rev-vdW-DF2 predicts that subsurface O (interstitial) at stepped Ir(211) (the most weakly bound atom of an adsorbed layer of 5.5 O atoms/nm² (4 per cell), with the others left on the surface, most stable site 2.15 to 4.3 Å deep) has a wavenumber ν̃ of the lowest of three localised oxygen vibrations in a static lattice of 598 cm⁻¹, a vibrational wavenumber of O in the frozen host (intermediate mode of three) of 631 cm⁻¹ and a highest of the three O normal-mode frequencies in a rigid host of 646 cm⁻¹.

r²SCAN on r²SCAN+rVV10 geometries gives a surface W atom (bonded to H, O and 10 W; 1.2 Å below the adsorbate-free surface's top heavy atom; one of 2 alike) beside the adsorbed product of the step H2 → H* + H* (H2 dissociates at a bond to H) on W(110)-(2×1) with 0.5 ML of O in threefold hollow sites (coverage 0.88 per nm²) (remark: the product may have lower forms) a ground-state Bader charge of W of 0.55 e and a final-state Bader charge of W, including the core-hole charge of -0.01 e.

r²SCAN on HSE06 geometries predicts that Fe on Ga's site next to Li on Ga's site in beta-Ga2O3 (space group C2/m) (charge -2, spin 5/2, on the Ga site with 6 O at a mean 2.00 Å and the Ga site with 6 O at a mean 2.00 Å, about C1 symmetry, nucleus: O with 2 Ga at 1.81 to 1.93 Å, 1 Fe at 2.01 Å and 1 Li at 2.28 Å, 2.01 Å from the atom with the most spin) (remark: in a test radical the isotropic part was over 25% off the all-electron value) has a ¹⁷O hyperfine coupling (Axx + Ayy + Azz)/3 of -15.0 MHz and an anisotropic ¹⁷O hyperfine coupling constant b (A∥ = a + 2b) of -2.60 MHz.

r²SCAN gives CdTe (space group F4̄3m, cubic) (in shear on (110) along [001], other stresses relaxed) a d(Cd–Te) of the most stretched bond at shear strain γ = 0% of 2.838 Å, a d(Cd–Te) of the most stretched bond at shear strain γ = 1.4% of 2.842 Å, a d(Cd–Te) of the most stretched bond at shear strain γ = 3.5% of 2.848 Å, a d(Cd–Te) of the most stretched bond at shear strain γ = 7% of 2.860 Å, a d(Cd–Te) of the most stretched bond at shear strain γ = 10.5% of 2.872 Å and a d(Cd–Te) of the most stretched bond at shear strain γ = 14% of 2.885 Å.

DD-r²SCAN gives Nb on Hf's site next to a vacancy of O in monoclinic HfO2 (space group P21/c) (in its lowest form at each charge) (remark: not checked against measurements) a (0/−1) defect level above the top of the valence band of 5.02 eV, a pressure derivative of the (0/-1) level position above the valence-band maximum of 25 meV/GPa and a pressure coefficient of the depth of the (0/-1) charge transition level below the conduction band edge of -17 meV/GPa.

LAK ΔSCF on r²SCAN geometries gives an O atom (neighbours Ga at 1.83 Å (which has 4 O), Ga at 1.91 Å (4 O), Zn at 1.99 Å (4 O); 2.49 Å from the defect) at interstitial H (charge -1; as H on metal; nearest metals Ga at 1.6 Å, Ga at 2.3 Å, Ga at 2.8 Å, Ga at 2.9 Å and Zn at 3.0 Å) in gallium zinc oxide (amorphous, 5 Ga per 1 Zn) (remark: not checked against measurements; a learned potential made the glass; usually not the lowest form at this charge; without the cell's charged background, about 0.2 eV higher per unit of positive charge) an O 1s core-level binding energy shift relative to the O average in the defect-free film of -0.30 eV.

PBEsol on r²SCAN geometries gives vacancy-assisted gold migration in ScAl (space group Pm3̄m, cubic) (on Al's site, paired with a vacancy of Al, rich limits set by the pure elements or spontaneous vacancies, ignoring other compounds) (remark: the same calculation in r2SCAN missed its lab check; the whole cell distorts, so it may depend on the cell's size; an upper bound; diffusion in real samples may be far faster) a Q with thermal equilibrium vacancies (Sc-rich limit) of 3.00 eV and a Q with thermal equilibrium vacancies (Al-rich limit) of 3.93 eV.

RPBE//rev-vdW-DF2 gives the reaction SiH3CH3* → SiH2CH3* + H* on Si-terminated TaSi2(10-12) precovered with 6.5 I per nm² (1.53 nm² cell) (remark: an adsorbed state may be short-lived; the surface itself rearranges; the barrier may be far too high, as the path may not begin at the reactant's lowest pose; the layer rearranges into a higher form than its reference, and a lower one may exist; the search may have missed a lower arrangement of the layer; the barrier may be far too high, as the top wasn't joined to the reactant; getting through the layer probably has a higher barrier; no saddle, as the path falls straight to the products) a ΔE from the separately adsorbed products to the top of the proposed path of 0.46 eV.

harmonic transition-state theory on RPBE//rev-vdW-DF2 gives the reaction CH3CH* → CH3C* + H* on Al/Cu-terminated θ-CuAl2(101) a log10 of the forward rate coefficient in s⁻¹ at 200 °C of 0.8, a log10 of the forward rate coefficient in s⁻¹ at 300 °C of 2.9, a log10 of the forward rate coefficient in s⁻¹ at 400 °C of 4.4 and a common logarithm of the rate constant of the back reaction in s⁻¹ per site, at 300 °C and unit coverages of 6.4.

r²SCAN+rVV10 gives the reaction SiCl4(g) → SiCl3* + Cl* (dissociative adsorption) at neighbouring atoms of two dimers in one row (bare Si and bare Si) on otherwise H-passivated Si(001)-2×1 surface (2.36 nm² cell) a d(Si–Si) at the TS (bond formed) of 2.79 Å, a R(Cl-Si) in the transition-state geometry, new bond of 3.49 Å, a d(Si–Cl) at the TS (bond cleaved) of 2.07 Å and a lower limit of the transition-state imaginary frequency of 208 cm⁻¹.

rev-vdW-DF2 predicts that ZrCl4 adsorbed on bare TiC(100) (coverage 0.82 per nm², intact) (remark: the same calculation in r2SCAN+rVV10 missed its lab check) has an energy of adsorption, negative when adsorption is favorable of -2.62 eV.

ωB97M-V/C-PCM//B3LYP-D4 predicts that the aqueous Si(OSiH₃)(OH)₂-OSiH₃ + HF₂⁻ reaction (Si–O cleavage, SiO₂ cluster model) (4 further explicit waters, etchant at 1 mol/L, associative path) (remark: this method missed its lab check; the change with temperature is unreliable) has a log10 of the pseudo-first-order Eyring rate constant per bond in s⁻¹ at 80 °C and 1 mol/L etchant of 3.7.

optB86b-vdW on r²SCAN geometries predicts that the beryllium interstitial (Beᵢ) in Zr (space group P6₃/mmc, hexagonal) (remark: not checked against measurements) has an E_sol(Be) vs. bulk Be of 1.38 eV.

r²SCAN molecular dynamics predicts that the recoil ejection of Cu from the surface of bare Cu(100) slab (kick 50° from the outward normal at a random open azimuth to the Cu atom, which has 8 Cu-Cu bonds to the surface and is outermost, 1.01 nm² cell at 0 K, one trajectory after a recoil of 8.799 eV) (remark: may be off, as the trajectory didn't conserve energy well) has a Cu rise (t = 128.06 fs) of 3.50 Å and a Cu rise (t = 164.03 fs) of 4.00 Å.

harmonic transition-state theory on RPBE//rev-vdW-DF2 predicts that the surface reaction SiCl₄* → SiCl₃* + Cl* on silicon-terminated CoSi₂(111) precovered with 1.8 PF₃/nm² (1.12 nm² cell) (remark: may be too fast, as any rise to the separated fragments isn't counted) has a log10 of the reactive sticking probability at 300 °C, assuming no blocking by the layer of -19.9.

RPBE//rev-vdW-DF2 predicts that the reaction Co(tmeda)Cl2* → Co(tmeda)Cl* + Cl* on Co/Si-terminated CoSi(100) precovered with 10.2 H per nm² (1.56 nm² cell, tmeda: tetramethylethylenediamine) (remark: the top lies below the separated reactants or products) has an Ea,app (from the gas-phase reactant) of 0.79 eV.

r²SCAN+rVV10 predicts that the band of the Si-O stretch of O bonded to Ru and Si (mixed with the bend of OH bonded to Ru and Si; one mode per cell) at the reacting site after the step O-Ru(EtCp)* + N2H4 → O-Ru(NHNH2)* + EtCpH (earlier: Ru(EtCp)(dmpd) binds at O-H and loses dmpd as Hdmpd; dmpd = 2,4-dimethylpentadienyl) on hydroxylated (101) face of α-cristobalite SiO₂ with 4.9 OH nm⁻² present as single silanols (1.6 nm² cell) (remark: the product may have lower forms) has a bond length averaged over the stretching bonds of 1.585 Å, a longitudinal Cartesian force constant between the bonded atoms of 31.1 eV/Å² and a band composition (share of the assigned motion) of 55 %.

r²SCAN+rVV10 predicts that the reaction H* + H* → H2(g) (recombinative desorption) at two neighbouring top atoms (In-H and In-H) on H-covered (0001) surface of InN (H on three top atoms in four, 1.30 nm² cell) (remark: not checked against measurements; its electronic state is in doubt) has a ΔE_rxn (adsorbed products, before desorption) of 0.65 eV and a ΔE_des of the gaseous product of 0.14 eV.

r²SCAN+rVV10 predicts that beryllium incorporated on the bismuth sublattice (Be_Bi) in paraguanajuatite (Bi₂Se₃) has a beryllium Bader net charge at a total defect charge of -1 of 1.63 e.

r²SCAN predicts that antipolar orthorhombic HfO₂ (Pbca) with 3.12% N substitution on the anion sublattice and 1.56% compensating vacancies on the O sublattice (clamped to the polar phase's (111) plane at +2% biaxial strain, in its own lowest orientation, Hf32O61N2 cell) (remark: not checked against measurements) has a calculated electronic band gap (counting any defect levels) of 3.92 eV.

HSE06 on r²SCAN geometries predicts that a Ga atom (bonded to 4 O at 1.79 to 1.93 Å) in indium gallium oxide (amorphous, 1 In per 2 Ga) (defect-free, quenched sample 3) (remark: such values missed their lab check; a learned potential made the glass) has a C_Q(⁷¹Ga) of 31.5 MHz.

binary-encounter-Bethe (BEB) theory on G0W0 levels//ωB97X-D3(BJ) gives gaseous GeClBr3 (name: tribromochlorogermane) (remark: this method missed its lab check) a peak value of the total electron ionisation cross-section Q_ion of 18.7 Å².

DD-PBE0 on HSE06 geometries predicts that the gallium–oxygen complex (Ga_As–O_As) in GaAs (charge 0, spin 1/2, about C1 symmetry, nucleus: Ga with 4 Ga at 2.37 to 2.50 Å, part of the defect and with the most spin) has a spin-up minus spin-down electron count in the atom's Voronoi cell of 0.222 electrons.

HSE06 predicts that Cl on S's site next to Na on Zn's site in zinc-blende ZnS (space group F-43m) (in its lowest form at each charge) (remark: not checked against measurements) has a relaxation volume in charge state 0 of 15.8 Å^3, a strain derivative of the formation energy in charge state 0 under tensile biaxial strain in the (001) plane of -61 meV/%, a strain derivative of the defect formation energy for uniaxial stress along [110] (tensile strain positive), charge state 0, minimum over defect orientations of -32 meV/% and a rate of change of the formation energy with uniaxial-stress tensile strain along [110], q = 0, highest value over orientations of -30 meV/%.